Q: What does GGA-PBEsol give for orthorhombic niobyl phosphate [Pnma] (uniaxially strained by +2% along [100], zero transverse strain)?
A: The average nearest-neighbor distance ⟨dNN⟩ is 1.643 angstrom, the shortest P–neighbor distance in the first coordination shell is 1.533 angstrom and the maximum distance from P to its first-shell neighbors is 1.552 angstrom.